Calculated properties

Formula & Symmetry & Case & Method & Remark & Result \\
\hline
K$_{2}$AlH$_{5}$ (potassium aluminum hydride) & #123 & $\mathrm{Pb_{Al}}$, 1-in-4 replacement & DFT (LDA) & doubtful: the moment doesn't fit the electron count, so bands are partly filled on this k-mesh & net magnetic moment of the simulation cell (spin only) 0.548 Bohr magnetons; maximum local spin moment 0.078 Bohr magnetons \\
Fr$_{2}$NaFeCl$_{6}$ (francium sodium iron chloride) & #225 & $\mathrm{V_{Cl}}^{0}$, supercell of 30 atoms & DFT (PBEsol) & - & net magnetic moment of the simulation cell (spin only) 14 Bohr magnetons; maximum local spin moment 3.811 Bohr magnetons \\
MgZnSSe & Pm & Ga substituting for Zn (next to 1 S and 3 Se), 12.5% Ga & DFT (LDA) & doubtful: the moment doesn't fit the electron count, so bands are partly filled on this k-mesh & net magnetic moment of the simulation cell (spin only) 0.823 Bohr magnetons; maximum local spin moment 0.166 Bohr magnetons \\
CuNiO$_{2}$ (copper nickel oxide) & #194 & $\mathrm{Co_{Ni}}$, 1-in-8 replacement & hybrid DFT (HSE06) & - & net magnetic moment of the simulation cell (spin only) 7 Bohr magnetons; maximum local spin moment 1.454 Bohr magnetons \\
Rb$_{2}$CaCdF$_{6}$ (rubidium calcium cadmium fluoride) & #225 & $\mathrm{Ca_{i}}^{0}$, supercell of 40 atoms & AM05 & - & net magnetic moment of the simulation cell (spin only) 0.001 Bohr magnetons; maximum local spin moment 0.000 Bohr magnetons \\
vacancy-ordered double perovskite Rb$_{2}$HfCl$_{6}$ & #225 & $\mathrm{Sc_{Hf}}$, 1-in-4 replacement & r2SCAN+D3(BJ)-ATM & doubtful & net magnetic moment of the simulation cell (spin only) 0.500 Bohr magnetons; maximum local spin moment 0.053 Bohr magnetons \\
BaYBSe4 & P21/m & Cl substituting for Se (site 1 of 3), 1 in 16 & optB88-vdW & - & net magnetic moment of the simulation cell (spin only) 1 Bohr magnetons; maximum local spin moment 0.307 Bohr magnetons \\
MnBi$_{2}$S$_{4}$ (manganese bismuth sulfide) & #2 & $\mathrm{Sb_{Mn}}$ (site 2 of 2), 1-in-4 replacement & DFT (LDA) & not the ground state; doubtful: the moment doesn't fit the electron count, so bands are partly filled on this k-mesh & net magnetic moment of the simulation cell (spin only) 14.83 Bohr magnetons; maximum local spin moment 4.639 Bohr magnetons \\
CaMnSi2O6 & C2/c & Ga substituting for Si, 1 in 8 & DFT (PBEsol) & not the ground state & net magnetic moment of the simulation cell (spin only) 19 Bohr magnetons; maximum local spin moment 4.211 Bohr magnetons \\
SnGe$_{2}$Si$_{3}$N$_{8}$ & #6 & $\mathrm{V_{N}}^{0}$ (site 6 of 8), supercell of 28 atoms & DFT (r2SCAN) & doubtful & net magnetic moment of the simulation cell (spin only) 0.499 Bohr magnetons; maximum local spin moment 0.066 Bohr magnetons \\
BaCaCuBiO5 & P4mm & N substituting for O (4-fold site), 1 in 20 & DFT (PBEsol) & doubtful & net magnetic moment of the simulation cell (spin only) 0.001 Bohr magnetons; maximum local spin moment 0.000 Bohr magnetons \\
Ga$_{3}$AlN$_{4}$ (gallium aluminum nitride) & #25 & $\mathrm{Si_{N}}$ (next to 1 Al and 3 Ga), 1-in-16 replacement & TASK & - & net magnetic moment of the simulation cell (spin only) 1 Bohr magnetons; maximum local spin moment 0.237 Bohr magnetons \\
KMnCl$_{3}$ (potassium manganese chloride) & #2 & $\mathrm{V_{Cl}}^{0}$ (site 3 of 3), supercell of 30 atoms & r2SCAN+rVV10 & - & net magnetic moment of the simulation cell (spin only) 1 Bohr magnetons; maximum local spin moment 4.384 Bohr magnetons \\
BaBiO3 & R3 & Pb substituting for Bi (site 2 of 2), 1 in 8 & DFT (PBEsol) & - & net magnetic moment of the simulation cell (spin only) 1 Bohr magnetons; maximum local spin moment 0.068 Bohr magnetons \\
Mn$_{4}$CrSe$_{8}$ (manganese chromium selenide) & #166 & $\mathrm{V_{Se}}^{0}$ (4-fold site), supercell of 26 atoms & hybrid DFT (HSE06) & - & net magnetic moment of the simulation cell (spin only) 38 Bohr magnetons; maximum local spin moment 4.372 Bohr magnetons \\
akimotoite (MgSiO$_{3}$) & #148 & $\mathrm{Ir_{Si}}$, 1-in-14 replacement & DFT (r2SCAN) & - & net magnetic moment of the simulation cell (spin only) 1 Bohr magnetons; maximum local spin moment 0.536 Bohr magnetons \\
In2GaSe2S & P3m1 & P substituting for Se (site 2 of 4), 1 in 16 & DFT (LDA) & doubtful: the moment doesn't fit the electron count, so bands are partly filled on this k-mesh & net magnetic moment of the simulation cell (spin only) 0.777 Bohr magnetons; maximum local spin moment 0.291 Bohr magnetons \\
ZnGeO$_{3}$ ilmenite & - & $\mathrm{Nb_{Ge}}$, 7.14% Nb substitution & GAM & - & net magnetic moment of the simulation cell (spin only) 0.924 Bohr magnetons; maximum local spin moment 0.661 Bohr magnetons \\
Sn$_{3}$Si$_{3}$N$_{8}$ & #5 & $\mathrm{Ga_{Si}}$ (site 2 of 2), 1-in-6 replacement & PBEsol+D3 & - & net magnetic moment of the simulation cell (spin only) 1 Bohr magnetons; maximum local spin moment 0.182 Bohr magnetons \\
Y$_{3}$CuSnS$_{7}$ (yttrium copper tin sulfide) & #173 & $\mathrm{P_{S}}$ (site 1 of 3), 1-in-14 replacement & r2SCAN+D3(BJ)-ATM & doubtful: the moment doesn't fit the electron count, so bands are partly filled on this k-mesh & net magnetic moment of the simulation cell (spin only) 0.794 Bohr magnetons; maximum local spin moment 0.207 Bohr magnetons \\
chalcopyrite AgAlS$_{2}$ & #122 & $\mathrm{Ru_{Al}}$, 1-in-10 replacement & PBEsol+SOC & - & net magnetic moment of the simulation cell (spin only) 1.006 Bohr magnetons; maximum local spin moment 0.582 Bohr magnetons; maximum absolute site-resolved orbital moment m$_{orb}$ 0.143 Bohr magnetons \\
K$_{2}$PtAs$_{2}$ (potassium platinum arsenide) & #15 & $\mathrm{As_{i}}^{0}$, supercell of 30 atoms & DFT (LDA) & doubtful & net magnetic moment of the simulation cell (spin only) 0.332 Bohr magnetons; maximum local spin moment 0.047 Bohr magnetons \\
KNa2NiO2 & I4/mmm & Fe substituting for Ni, 1 in 5 & hybrid DFT (HSE06) & - & net magnetic moment of the simulation cell (spin only) 7 Bohr magnetons; maximum local spin moment 2.716 Bohr magnetons \\
Mo$_{3}$VSeTe$_{7}$ & #156 & $\mathrm{S_{Te}}$ (site 6 of 7), 1-in-21 replacement & r2SCAN+rVV10 & - & net magnetic moment of the simulation cell (spin only) 3.021 Bohr magnetons; maximum local spin moment 1.138 Bohr magnetons \\
magnesium bismuth oxide (MgBi2O6) & #136 & iridium atom occupying a bismuth lattice site, sublattice concentration 1/8 & DFT (PBEsol) & doubtful & net magnetic moment of the simulation cell (spin only) 0.444 Bohr magnetons; maximum local spin moment 0.198 Bohr magnetons \\
ordered HgS0.2Se0.2Te0.6 & Cm, monoclinic & neutral Hg vacancy (VHg) (next to 4 Te), simulation box of 30 atoms & DFT (LDA) & doubtful & net magnetic moment of the simulation cell (spin only) 0.001 Bohr magnetons \\
InNbO$_{4}$ (indium niobium oxide) & #13 & $\mathrm{Ir_{Nb}}$, 1-in-4 replacement & mTASK & - & net magnetic moment of the simulation cell (spin only) 2 Bohr magnetons; maximum local spin moment 1.212 Bohr magnetons \\
zincblende MgSe & - & $\mathrm{Rh_{Mg}}$, 6.25% Rh substitution & DFT (LDA) & - & net magnetic moment of the simulation cell (spin only) 3 Bohr magnetons; maximum local spin moment 1.674 Bohr magnetons \\
MnCr$_{2}$Se$_{4}$ (manganese chromium selenide) & #227 & $\mathrm{O_{i}}^{0}$, supercell of 28 atoms & LDA+U & - & net magnetic moment of the simulation cell (spin only) 44 Bohr magnetons; maximum local spin moment 4.511 Bohr magnetons \\
MgAgCl$_{3}$ (magnesium silver chloride) & #148 & $\mathrm{V_{Cl}}^{0}$, supercell of 40 atoms & DFT (LDA) & - & net magnetic moment of the simulation cell (spin only) 0.925 Bohr magnetons; maximum local spin moment 0.144 Bohr magnetons \\
HgZn$_{3}$Se$_{3}$Te & #156 & $\mathrm{Bi_{Te}}$, 1-in-4 replacement & vdW-DF2 & doubtful: the moment doesn't fit the electron count, so bands are partly filled on this k-mesh & net magnetic moment of the simulation cell (spin only) 0.678 Bohr magnetons; maximum local spin moment 0.122 Bohr magnetons \\
Li3SbS3 & R-3 & Mg substituting for Sb, 1 in 4 & r2SCAN+D3(BJ) & - & net magnetic moment of the simulation cell (spin only) 1 Bohr magnetons; maximum local spin moment 0.154 Bohr magnetons \\